PBEsol predicts that hcp Cd has a DOS near EF (about ±0.2 eV) of 0.337 states/eV per atom, an unscreened plasma energy averaged over polarisation directions of 8.078 eV, an ab-plane unscreened plasma frequency of 7.907 eV, a bare c-axis plasma frequency ωp,c of 8.409 eV, a direction-averaged ρλ of 10.63 10⁻¹⁶ Ω m² and a ρ0λ within the basal plane of 10.63 10⁻¹⁶ Ω m².

WC predicts that C₂Hf₃In₂Sr₃ in No. 115 has a DOS near EF (about ±0.2 eV) of 0.349 states/eV per atom.

r2SCAN predicts that AlO₆TiY₂ in No. 123 has a DOS near EF (about ±0.2 eV) of 0.260 states/eV per atom, a spin polarisation in the vicinity of the Fermi level of 64.41 % and a maximum local spin moment of 0.588 Bohr magnetons.

LDA predicts that HfN₂Zr in No. 187 (+1.6% biaxial strain in the (0001) plane) has a DOS near EF (about ±0.2 eV) of 0.242 states/eV per atom, a strain energy per atom of 11.01 meV/atom and an average in-plane normal stress (+ tensile, − compressive) of 9.970 GPa.

PBEsol+U gives GdKRu₂S₆ in No. 123 (remark: doubtful) a DOS near EF (about ±0.2 eV) of 0.918 states/eV per atom and a spin polarisation in the vicinity of the Fermi level of -4.73 %.

revPBE predicts that NiO₃Y in No. 167 (on the lattice of LaNiO3) has a DOS near EF (about ±0.2 eV) of 0.224 states/eV per atom, a spin polarisation in the vicinity of the Fermi level of 23.95 % and a maximum local spin moment of 0.769 Bohr magnetons. When unstrained NiO3Y (monoclinic perovskite, P21/c) is measured, the ordered moment is 1.4 μB (for Ni, Ni2+ site of charge-disproportionated structure).

PBE predicts that Cu₂GaSr in No. 166 (+1% uniaxial strain along [0001]) has a DOS near EF (about ±0.2 eV) of 0.477 states/eV per atom and a mean magnitude of the group velocity on the Fermi surface of 6.351 10⁵ m/s.

rev-vdW-DF2 gives BaO₃Ta in No. 221 (+1% biaxial strain in the (111) plane) a DOS near EF (about ±0.2 eV) of 0.238 states/eV per atom, a strain energy per atom of 2.707 meV/atom and an average in-plane normal stress (+ tensile, − compressive) of 3.102 GPa.

LDA gives SeTeW in No. 156 (remark: doubtful) a DOS near EF (about ±0.2 eV) of 0.268 states/eV per atom.

r2SCAN predicts that IrMo in No. 187 has a DOS near EF (about ±0.2 eV) of 0.735 states/eV per atom and a mean magnitude of the group velocity on the Fermi surface of 6.091 10⁵ m/s.

LDA predicts that CaO₆Ru₂Sr in No. 121 (at 8 GPa) has a DOS near EF (about ±0.2 eV) of 0.801 states/eV per atom, a spin polarisation in the vicinity of the Fermi level of -10.92 % and a maximum local spin moment of 0.574 Bohr magnetons.

PW91 gives body-centered cubic Ag (remark: doubtful) a DOS near EF (about ±0.2 eV) of 0.287 states/eV per atom and an energy relative to the face-centred cubic (fcc) structure of 39.33 meV/atom.

PBEsol gives CCrNTi in No. 123 (remark: not the ground state) a DOS near EF (about ±0.2 eV) of 0.626 states/eV per atom, a mean magnitude of the group velocity on the Fermi surface of 3.389 10⁵ m/s, a spin polarisation in the vicinity of the Fermi level of 46.09 % and a maximum local spin moment of 1.605 Bohr magnetons.

AM05 predicts that GePd₄Si in No. 187 (at 2.5 GPa) has a DOS near EF (about ±0.2 eV) of 0.458 states/eV per atom.

PBE+D3(BJ) gives Re₂SSe₂Te in No. 156 a DOS near EF (about ±0.2 eV) of 0.765 states/eV per atom, a spin polarisation in the vicinity of the Fermi level of 16.37 % and a maximum local spin moment of 0.254 Bohr magnetons.

r2SCAN predicts that A15 IrTi₃ in No. 223 (-3% biaxial strain in the (111) plane, other dimensions held) has a DOS near EF (about ±0.2 eV) of 1.148 states/eV per atom, a strain energy per atom of 37.44 meV/atom and an average in-plane normal stress (+ tensile, − compressive) of -13.10 GPa.

AM05 gives CrSb₂Ti in No. 164 (remark: doubtful) a DOS near EF (about ±0.2 eV) of 0.571 states/eV per atom and a spin polarisation in the vicinity of the Fermi level of 2.18 %.

LDA gives Al₂CoNi₂Ti in No. 38 (-1.6% uniaxial strain along [010]) a DOS near EF (about ±0.2 eV) of 0.592 states/eV per atom.

PBEsol predicts that CoNi₂Si₆ in No. 71 (+3% uniaxial strain along [100]) has a DOS near EF (about ±0.2 eV) of 0.171 states/eV per atom, a strain energy per atom of 7.650 meV/atom and a tension-positive uniaxial stress of 6.413 GPa.

PBEsol gives CoCuAl3 in I4mm a DOS near EF (about ±0.2 eV) of 0.383 states/eV per atom.

WC predicts that CNbW in No. 156 has a DOS near EF (about ±0.2 eV) of 0.361 states/eV per atom and a mean magnitude of the group velocity on the Fermi surface of 6.323 10⁵ m/s.

SCAN predicts that RuRhNiAl3 in P4mm has a DOS near EF (about ±0.2 eV) of 0.261 states/eV per atom.

optB86b-vdW predicts that ClLiNNb in No. 187 (+0.8% biaxial strain in the (0001) plane) has a DOS near EF (about ±0.2 eV) of 0.553 states/eV per atom.

PBEsol predicts that AuInSe₂ in No. 156 has a DOS near EF (about ±0.2 eV) of 0.192 states/eV per atom.